r²SCAN-D4//ωB97X-D3(BJ) predicts that the gas-phase ligand exchange SiF4 + SiH2I2 → SiF3I + SiH2FI (remark: not checked against measurements) has an activation enthalpy at 298 K relative to the separated reactants on the singlet surface of 158.7 kJ mol⁻¹.
harmonic transition-state theory on rev-vdW-DF2 predicts that the reaction RhF6* → RhF5* + F* on Rh(111) precovered with 6.0 CH3 per nm² (1.01 nm² cell) (remark: this method missed its lab check on clean surfaces' barriers; the search may have missed a lower arrangement of the layer; any barrier to entering the layer is left out; may be too fast, as any rise to the separated fragments isn't counted) has a log₁₀ of the reaction probability per gas-surface collision at 300 °C, without blocking by the layer of 0.0.
r²SCAN predicts that interstitial O near the interface of amorphous HfO2 on amorphous InGa3Zn2O8 (0.7 Å into the amorphous HfO2 from interface 1, bonded to 2 O at charge +2, bonded to 2 Hf + 2 Zn at charge -2) (remark: one site in one model; includes a wider rearrangement of the stack; not converged with the cell's size; the same calculation in HSE06 missed its lab check) has a U_eff = E(q+1) + E(q−1) − 2E(q) at q = +1 of 0.29 eV, a U_eff = E(q+1) + E(q−1) − 2E(q) at q = 0 of 0.65 eV and a U_eff = E(q+1) + E(q−1) − 2E(q) at q = -1 of -0.44 eV.
HSE06 ΔSCF gives an O atom (bonded to 3 Al at 1.78 to 1.92 Å; 2.7 Å from the defect's centre; 0.5 Å into the amorphous Al2O3 from the interface) at interstitial O (charge -2; 0.4 Å into the amorphous SiO2 from the interface) in a stack of amorphous Al2O3 on amorphous SiO2 (remark: atoms' shifts narrowly missed their lab check; one small model of the interface; includes a wider rearrangement of the stack; atoms move off their sites; a lower structure may be missing) an O 1s BE shift (reference: mean peak position inside the amorphous Al2O3, defect absent) of -2.23 eV.
r²SCAN+rVV10 predicts that the reaction B-N + HBr → B-Br + H-N of one molecule with one B-N bond in SiBCN (amorphous, 8 at% H, model formula Si28B24N54C8H10) (for a typical B–N bond of 1.44 Å, with 2 N and 1 C neighbors on the attacked B and 2 B and 1 Si on the leaving N, whose other bonds make angles of 98° and 129° with this bond) (remark: the glass is a bond-switching model; this glass's gap and easiest reactions may be those of defects) has a ΔE_ZPE (free gas + empty glass → pre-reactive complex) of 0.09 eV.
PBEsol ΔSCF on r²SCAN+rVV10 geometries gives a surface Zr atom (bonded to 6 O, and to C of the adsorbate; 0.8 Å below the adsorbate-free surface's top heavy atom) beside intact adsorbed AlEt3 on clean m-ZrO2(-111) (areal coverage of 0.75 per square nanometer) (remark: its lab check passed, but had no case like this; less sure for a transition metal in a compound) a Zr 3d5/2 CLS relative to the substrate component of -0.03 eV.
r²SCAN-D4//ωB97X-D3(BJ) predicts that gaseous PtO(acac)2 (acac: acetylacetonate) has a singlet–triplet gap (E_T − E_S) of 3.7 kJ mol⁻¹.
rev-vdW-DF2 gives adsorbed CH3C(O)2CHCO on Ir(100) a nearest surface Ir distance from adsorbate O of 2.00 Å, a nearest surface Ir distance from adsorbate C of 2.01 Å, a length of the longest C-C bond within the adsorbed species of 1.53 Å and a r_max(C–O), adsorbate-internal bonds of 1.52 Å.
r²SCAN+rVV10 predicts that MoF6 adsorbed on the bare (111) facet of Al (intact molecule, surface coverage 0.91 nm^-2) (remark: this method missed its lab check; at best metastable, as a reacted form is lower in r2SCAN+rVV10) has an E_slab+ads − E_slab − E_ads,free of -3.64 eV.
r²SCAN gives Zn impurity in cubic rhodium aluminide (Pm-3m, No. 221) (chemical potentials bounded by the elemental phases or spontaneous vacancy formation, competing compounds not considered) (remark: this method missed its lab check; this route is in doubt) an equilibrium activation energy for diffusion by the Rh vacancy mechanism, relative to its most stable site (Rh-rich limit) of 9.13 eV and an equilibrium activation energy for diffusion by the Rh vacancy mechanism, relative to its most stable site (Al-rich limit) of 3.78 eV.
BEEF-vdW + harmonic transition-state theory on rescaled rev-vdW-DF2 geometries and vibrations predicts that H out-diffusion at the Al-terminated θ-CuAl2(001) surface (H areal density 1.4 nm⁻², initial state: most stable site 2.15–5 Å deep, final state: most stable subsurface site ≤ 2.15 Å deep, no tunneling) (remark: not checked against measurements) has a base-10 logarithm of the rate constant in s⁻¹ at 200 °C of 10.2, a base-10 logarithm of the rate constant in s⁻¹ at 300 °C of 10.8 and a base-10 logarithm of the rate constant in s⁻¹ at 400 °C of 11.1.
HSE gives Os on Ti's site in rutile TiO2 (P42/mnm) (charge +3, spin 1/2, about D2h symmetry, nucleus: Ti with 6 O at 1.85 to 2.07 Å, 3.07 Å from the atom with the most spin, mean of 2 alike) (remark: hardly checked against measurements for such a metal) a ⁴⁷Ti isotropic hyperfine coupling constant of -12.3 MHz and an axial component of the ⁴⁷Ti hyperfine tensor, (A∥ − a_iso)/2 of -1.62 MHz.
HSE predicts that a substitutional Al impurity at the Hf site complexed with a missing O atom (AlHf–VO) in monoclinic hafnium dioxide (P21/c, No. 14) (4-fold Hf-coordinated O site, mean distance 2.20 Å, total magnetic moment 1 μB for q = 0 and 0 μB for q = -1, metastable configuration for q = 0) (remark: the host also self-traps holes; such energies were too low in their lab check) has a vertical emission energy for radiative hole capture at charge state -1 of 3.13 eV and an optical ionization energy (vertical) for hole detrapping from charge 0 of 5.14 eV.
r²SCAN gives a Zn atom (bonded to 4 O; 2.47 Å from the defect) at an O vacancy with one H 2.5 Å away (charge -1; as H on metal; the missing O was bonded to 1 Ga and 3 Zn; the metals nearest to the vacant site are Ga at 1.6 Å, Zn at 1.6 Å, Zn at 1.7 Å, Zn at 2.5 Å and Ga at 3.2 Å) in amorphous oxide of Ga and Zn in the atomic ratio 1:5 (remark: not checked against measurements; a learned potential made the glass; metals trap two of the electrons, and in HSE06 such forms are almost never as stable as charge +1; without the cell's charged background, about 0.2 eV higher per unit of positive charge; with the core hole its sign may differ) an initial-state Zn 1s core-level binding energy shift relative to the Zn average in the defect-free film of 0.33 eV and a ΔE_B(Zn 1s, initial state) with respect to the same site in the defect-free cell of 0.07 eV.
r²SCAN predicts that interstitial oxygen near the interface between HfSiO4 and Si(001) (7.1 Å into the amorphous HfSiO4 from interface 2, the lower (001) face of Si against HfSiO4, bonded to 1 Hf + 1 O at charge 0, bonded to 1 Hf + 1 Si at charge -2, Fermi level at the VBM of Si, against O2 molecules) (remark: one site in one model; not checked against measurements) has a formation energy, charge state 0 of 1.36 eV and a formation energy, charge state -2 of -2.24 eV.
r²SCAN on HSE06 geometries gives a substitutional Be dopant complexed with a substitutional N dopant (BeC–NC) in diamond (carbon) (charge +1, spin 1, about C3v symmetry, nucleus: C with 4 C at 1.51 to 1.55 Å, 1.51 Å from the atom with the most spin, mean of 6 alike) a net spin within the atom's Voronoi cell of 0.024 electrons.
harmonic transition-state theory on r²SCAN+rVV10//rev-vdW-DF2 predicts that TiBr4* dissociation to TiBr3* + Br* over H-precovered (17.6 nm⁻²), Si-terminated C54-TiSi2(111) (1.36 nm² of surface per periodic cell) (remark: the same calculation in rev-vdW-DF2 missed its lab check on clean surfaces' barriers; the layer has a lower arrangement that the search missed; the surface itself rearranges; the search may have missed a lower arrangement of the layer; may include a further rebuilding of the surface; may be too fast, as any rise to the separated fragments isn't counted) has a log₁₀ of the reaction probability per gas-surface collision at 300 °C, without blocking by the layer of -6.4.
HSE predicts that a substitutional C impurity at the N site complexed with a substitutional Ca impurity at the Al site (CN–CaAl) in aluminium nitride (charge +1, spin 1/2, about Cs symmetry, nucleus: Ca with 3 N at 2.17 to 2.23 Å and 1 C at 2.31 Å, part of the defect, 2.23 Å from the atom with the most spin) (remark: this charge is never the stable one; rough, as it's sensitive to the k-mesh; the isotropic part lacks core polarization) has a ⁴³Ca Fermi-contact hyperfine constant of -15.9 MHz and an anisotropic ⁴³Ca hyperfine constant b (A∥ = a + 2b) of -7.01 MHz.
r²SCAN molecular dynamics gives the recoil ejection of MoF from the surface of surface obtained by adding 3.6 F atoms per nm² to bare Mo(110) (single trajectory, E_recoil = 9.093 eV, whole-group kick of MoF (shared ligands counted) outward along the surface normal, 10 Mo-Mo + 2 F-Mo anchoring bonds, Mo depth 1.43 Å below the highest atom, 0.84 nm² cell at 0 K) a peak force opposing MoF ejection of 3.68 eV/Å, a MoF height relative to its initial position at maximum force of 0.81 Å, an off-normal angle of the MoF trajectory as it gets clear of the surface of 25 degrees, a parallel kinetic energy E_∥ of MoF on clearing the surface of 0.05 eV, a kinetic energy of MoF in its center-of-mass frame as it clears the surface of 0.61 eV and a kinetic energy of the substrate when the MoF group clears the surface of 0.42 eV.
RPBE-D3//r²SCAN+rVV10 gives NF3/wz-ZnO(10-10) (clean) (intact molecule, surface coverage 0.75 nm^-2) (remark: not checked against measurements; at best metastable, as a reacted form is lower in r2SCAN+rVV10) an E_slab+ads − E_slab − E_ads,free of -0.17 eV.
r²SCAN gives ZnTe (F-43m) with Al on 3.12% of the Zn sites (5.6×10²⁰ cm⁻³) (periodic array of neutral dopants, at the undoped r2SCAN+rVV10 lattice, no spin-orbit coupling) (remark: not checked against measurements; the sampled k-points may miss some valleys) a height of the Fermi level above the conduction band bottom of 0.573 eV.
collision-limit rate theory on CCSD(T)//ωB97X-D3(BJ) gives the gas-phase reaction NiClF + HF → NiF2 + HCl (remark: the same calculation in ωB97M-V missed its lab check on rates; no saddle was found, and the real rate may be far lower) an upper bound on log10(k_∞/cm³ molecule⁻¹ s⁻¹) at 100 °C of -16.0, an upper bound on log10(k_∞/cm³ molecule⁻¹ s⁻¹) at 200 °C of -14.6, an upper bound on log10(k_∞/cm³ molecule⁻¹ s⁻¹) at 300 °C of -13.6 and an upper bound on log10(k_∞/cm³ molecule⁻¹ s⁻¹) at 400 °C of -13.0.
RPBE on r²SCAN+rVV10 geometries predicts that a shorted capacitor of tetragonal (P4mm) BaTiO3 (001) between VN(001) electrodes (16 cation planes thick, ending in TiO2 below and BaO above, rock-salt VN strained to fit the film, abrupt single-domain model, polarized toward the top interface) (remark: the same calculation in HSE06 missed its lab check; carriers spilled into the film in r2SCAN+rVV10, so barriers and fields reflect a pinned band edge, not the interface) has an electron barrier Φ_e at the interface with negative bound polarization charge of -0.15 eV, an n-type SBH (polarization into the interface) of -0.07 eV, a φ_Bp at the interface where P points from the electrode into the film of 2.06 eV and a hole Schottky barrier height with polarization pointing toward the interface of 1.98 eV.
PBEsol on HSE06 geometries gives a substitutional La impurity at the Al site complexed with a substitutional Zr impurity at the Al site (LaAl–ZrAl) in alpha-aluminium oxide (R-3c, No. 167) (charge 0, spin 1/2, about C3 symmetry, nucleus: O with 3 Al at 1.83 to 1.98 Å and 1 Zr at 2.08 Å, 2.08 Å from the atom with the most spin, mean of 3 alike) an isotropic ¹⁷O HFCC of 1.11 MHz, a ¹⁷O dipolar hyperfine coupling T (A∥ = a_iso + 2T) of -2.67 MHz, a C_Q(¹⁷O) of 2.55 MHz and a net spin within the atom's Voronoi cell of 0.032 electrons.